Computed values

With DD-r2SCAN + one-dimensional multiphonon theory with HSE06 coupling, we obtain for a gallium vacancy complexed with an aluminum atom occupying a zinc lattice site (VGa–AlZn) in indium gallium zinc oxide [No. 10] (ordered cations, spin moment of 1 μB in the -1 charge state and 0 μB in the -2 charge state) (remark: one charge is never the lowest (negative U); the same atoms are lower as another defect; such values missed their lab check badly, and real capture can be far faster) an electron-capture cross section of the -1 charge state at 300 K, direct multiphonon process of 5.7e-18 cm².
Calculations on a carbon atom occupying an oxygen lattice site (CO) in alpha-aluminum(III) oxide (spin-polarized, total moment 1 μB at charge state +3 and 0 μB at charge state +2) with HISS + one-dimensional multiphonon theory with HSE06 coupling (remark: it has rearranged away from the named sites; the repulsion is overstated; such values missed their lab check badly, and real capture can be far faster) yield a direct multiphonon-emission cross section for valence-band hole capture at 300 K, q = +2 of 1.3e-22 cm².
Calculations on Pd on Zr's site in monoclinic ZrO2 [P21/c] (net spin 0 μB at charge 0 and 1 μB at charge -1) with HSE06 + one-dimensional multiphonon theory (remark: the host also self-traps holes; other routes probably dominate; such values missed their lab check badly, and real capture can be far faster) yield a direct multiphonon-emission cross section for valence-band hole capture at 300 K, q = -1 of 5.4e-19 cm², a direct multiphonon-emission cross section for valence-band hole capture at 150 K, q = -1 of 4e-19 cm², a direct multiphonon-emission cross section for valence-band hole capture at 450 K, q = -1 of 1.1e-18 cm², a hole capture coefficient Cp at 300 K by direct multiphonon capture, initial charge state -1 of 3.5e-12 cm³/s and an Ea(σp) near 300 K, q = -1 before capture of 0.03 eV.
Calculations on Al on As's site in zinc-blende AlAs [F-43m] (net spin 3 μB at charge +1 and 2 μB at charge 0) with HISS + one-dimensional multiphonon theory with HSE06 coupling (remark: the carrier changes its orbital on the way; such values missed their lab check badly, and real capture can be far faster) yield a direct multiphonon-emission cross section for valence-band hole capture at 300 K, q = 0 of 6.4e-19 cm².
Calculations on an arsenic vacancy complexed with a nitrogen atom occupying an arsenic lattice site (VAs–NAs) in zinc-blende gallium monoarsenide [No. 216] (spin-polarized, total moment 0 μB at charge state +1 and 1 μB at charge state 0) with DD-r2SCAN + one-dimensional multiphonon theory with HSE06 coupling (remark: one charge is never the lowest (negative U); from an extrapolated curve; such values missed their lab check badly, and real capture can be far faster) yield an electron-capture cross section of the +1 charge state at 300 K, direct multiphonon process of 3.7e-13 cm².
With r2SCAN + one-dimensional multiphonon theory with HSE06 coupling, we obtain for hydrogen in an interstitial position complexed with a fluorine atom occupying an oxygen lattice site (H_i–F_O) in alpha-quartz silicon(IV) oxide (spin-polarized, total moment 1 μB at charge state +1 and 0 μB at charge state 0) (remark: one charge is never the lowest (negative U); one vibration describes it poorly; from an extrapolated curve; other routes probably dominate; such values missed their lab check badly, and real capture can be far faster) a direct multiphonon-emission cross section for valence-band hole capture at 300 K, q = 0 of 3.1e-23 cm².
With HSE06 + one-dimensional multiphonon theory, we obtain for a substitutional platinum atom complexed with a substitutional nitrogen atom (PtSi–NSi) in c-elemental silicon (spin-polarized, total moment 0 μB at charge state +1 and 1 μB at charge state 0) (remark: one charge is never the lowest (negative U); other routes probably dominate; such values missed their lab check badly, and real capture can be far faster) a direct multiphonon-emission cross section for valence-band hole capture at 300 K, q = 0 of 4.5e-19 cm², a direct multiphonon-emission cross section for valence-band hole capture at 150 K, q = 0 of 1.2e-20 cm², a direct multiphonon-emission cross section for valence-band hole capture at 450 K, q = 0 of 4.6e-18 cm², a hole capture coefficient Cp at 300 K by direct multiphonon capture, initial charge state 0 of 7.1e-12 cm³/s and an Ea(σp) near 300 K, q = 0 before capture of 0.15 eV.
Calculations on a zirconium atom occupying a hafnium lattice site complexed with a zirconium atom occupying a hafnium lattice site (ZrHf–ZrHf) in monoclinic hafnium(IV) oxide [No. 14] (spin-polarized, total moment 0 μB at charge state 0 and 1 μB at charge state -1) with DD-r2SCAN + one-dimensional multiphonon theory with HSE06 coupling (remark: from an extrapolated curve; near or past the s-wave limit, so it only shows fast capture; such values missed their lab check badly, and real capture can be far faster) yield an electron-capture cross section of the 0 charge state at 300 K, direct multiphonon process of 1.2e-13 cm².
Calculations on a magnesium atom occupying a silicon lattice site complexed with a boron atom occupying a carbon lattice site (MgSi–BC) in 4H-carborundum [No. 186] (on the quasi-cubic site of C and the quasi-cubic site of Si, net spin 1 μB at charge +2 and 2 μB at charge +1) with DD-r2SCAN + one-dimensional multiphonon theory with HSE06 coupling (remark: it has rearranged away from the named sites; one charge is never the lowest (negative U); the same atoms are lower as another defect; from an extrapolated curve; other routes probably dominate; such values missed their lab check badly, and real capture can be far faster) yield an electron-capture cross section of the +2 charge state at 300 K, direct multiphonon process of 1.5e-22 cm² and a direct multiphonon-emission cross section for valence-band hole capture at 300 K, q = +1 of 1.3e-23 cm².
Calculations on Ge on P's site in zinc-blende InP [F-43m] (net spin 1 μB at charge 0 and 0 μB at charge -1) with r2SCAN + one-dimensional multiphonon theory with HSE06 coupling (remark: from an extrapolated curve; near or past the s-wave limit, so it only shows fast capture; such values missed their lab check badly, and real capture can be far faster) yield a direct multiphonon-emission cross section for valence-band hole capture at 300 K, q = -1 of 3e-13 cm².
Calculations on Li on Ga's site next to Zn on Ga's site in wurtzite GaN [P63mc] (net spin 1 μB at charge -2 and 0 μB at charge -3) with HSE06 + one-dimensional multiphonon theory (remark: the pair isn't bound at some charges; other routes probably dominate; depends on where the coupling is taken; such values missed their lab check badly, and real capture can be far faster) yield an electron-capture cross section of the -2 charge state at 300 K, direct multiphonon process of 1.7e-20 cm², an electron-capture cross section of the -2 charge state at 150 K, direct multiphonon process of 1.6e-21 cm², an electron-capture cross section of the -2 charge state at 450 K, direct multiphonon process of 5.9e-20 cm², a nonradiative electron capture coefficient at 300 K, direct multiphonon emission, for a center initially in charge state -2 of 4.6e-13 cm³/s and a local Arrhenius activation energy of the electron-capture cross-section σn at about 300 K, trap charge -2 before capture of 0.08 eV.
With HISS + one-dimensional multiphonon theory with HSE06 coupling, we obtain for a boron interstitial (B_i) in c-boron nitride (overall spin moment 0 μB when the defect charge is +1, 1 μB when it is 0, metastable arrangement when it is +1) (remark: the carrier changes its orbital on the way; one vibration describes it poorly; from an extrapolated curve; such values missed their lab check badly, and real capture can be far faster) a direct multiphonon-emission cross section for valence-band hole capture at 300 K, q = 0 of 1.4e-19 cm².
With DD-r2SCAN + one-dimensional multiphonon theory with HSE06 coupling, we obtain for a technetium atom occupying an indium lattice site (TcIn) in bixbyite diindium trioxide (In sublattice position coordinated by 6 O atoms, mean separation 2.18 Å, total spin magnetization 2 μB (charge state +2), 3 μB (charge state +1), metastable state of the +2 defect) (remark: other routes probably dominate; depends on where the coupling is taken; such values missed their lab check badly, and real capture can be far faster) an electron-capture cross section of the +2 charge state at 300 K, direct multiphonon process of 1.8e-20 cm².
With r2SCAN + one-dimensional multiphonon theory with HSE06 coupling, we obtain for an oxygen vacancy complexed with an oxygen vacancy (VO–VO) in ordered Hf0.5Zr0.5O2 [No. 7] (O sites coordinated by 2 Hf + 1 Zr (mean bond 2.11 Å) and by 2 Hf + 2 Zr (mean bond 2.19 Å), magnetic moment 0 μB for q = -2 and 1 μB for q = -3) (remark: one charge is never the lowest (negative U); one charge would lose its carrier to a band; from an extrapolated curve; such values missed their lab check badly, and real capture can be far faster) an electron-capture cross section of the -2 charge state at 300 K, direct multiphonon process of 2.3e-21 cm².
With r2SCAN + one-dimensional multiphonon theory with HSE06 coupling, we obtain for F on O's site in cubic Y2O3 [Ia-3] (net spin 1 μB at charge 0 and 0 μB at charge -1, in a metastable form at charge -1) (remark: a lower electronic state was found; one charge would lose its carrier to a band; such values missed their lab check badly, and real capture can be far faster) an electron-capture cross section of the 0 charge state at 300 K, direct multiphonon process of 1e-17 cm².